Calculated properties

## gaseous In(SH)⁺, doublet, cation of: (sulfanyl)indium
ωB97X-D3(BJ) results
harmonic wavenumber (mode 1 of 3 in ascending order): 254 cm-1
harmonic wavenumber (mode 2 of 3 in ascending order): 609 cm-1
harmonic wavenumber (mode 3 of 3 in ascending order): 2704 cm-1

## θ-TaN(0001) with a full layer of NH in the next N sites and adsorbed SiCl₄, adsorbed without dissociation, 1.12/nm²
r2SCAN+rVV10 results
remark: not checked against measurements; an idealized termination
adsorption energy (negative if bound): -0.42 eV

## layered hexagonal (held flat) AlN, clamped to the wurtzite phase's (0001) plane at -2% biaxial strain
HSE06 on r2SCAN+rVV10 geometries results
remark: not checked against measurements
highest filled level relative to the wurtzite film's (aligned at the anions): 1.71 eV
lowest empty level relative to the wurtzite film's (aligned at the anions): 0.81 eV

## adsorbed WF₆ on clean Pnma NiSi(010), with b the shortest cell edge, adsorbed without dissociation, 0.89/nm²
r2SCAN+rVV10 results
remark: not checked against measurements; partly dissociated, with a bond stretched by over 18%; the thin slab distorts; the surface is metastable, as it has a lower form; at best metastable, as a reacted form is lower in r2SCAN+rVV10
adsorption energy (negative if bound): -1.29 eV

## NiSi₂ in Fm-3m, cubic, single-crystalline, (110) top surface, I ∥ [1-10], specularity parameter p = 0 at all surfaces
r2SCAN + a Boltzmann size-effect model results
remark: not checked against measurements; its bulk resistivity comes from a calculation that missed its lab check
thin-film resistivity at 295 K (5 nm thick): 27.6 μΩ cm
thin-film resistivity at 295 K (10 nm thick): 20.0 μΩ cm
thin-film resistivity at 295 K (20 nm thick): 15.7 μΩ cm

## clean (110) facet of W, reaction Mo(PhEt)2 → C16H19Mo* + H* (by C-H scission; Mo(PhEt)2 = bis(ethylbenzene)molybdenum) at a full inhibitor layer of butanal (bound by butanal → C4H7O* + ½ H2; 4.0 per nm²), 1.48 nm² periodic slab model
r2SCAN+rVV10 results
remark: not checked against measurements
transition-state energy (relative to the separated reactants): 1.37 eV
activation barrier (from the adsorbed state): 2.18 eV
shift of the transition-state energy by the inhibitor (inhibited less uninhibited surface, each at its best site): 5.27 eV
reaction energy (from the separated reactants to the adsorbed products): 0.35 eV

## the gas-phase reaction AlH3(N(CH3)3) → AlH2(N(CH3)3) + H
r2SCAN-D4//PBE0-D3(BJ) results
remark: not checked against measurements
reaction enthalpy at 298 K: 352.9 kJ/mol

## gas-phase reaction Al(EtCp)(CH3)2 → AlH(CH3)2 + cyclo[C(CHCH3)CHCHCHCH]
r2SCAN+rVV10//PBE0-D3(BJ) results
remark: the same calculation in ωB97M-V missed its lab check on main-group barriers; the saddle lies below the separated products; a bond opens before this saddle, over an unknown barrier
activation enthalpy at 298 K (one step): 150.2 kJ/mol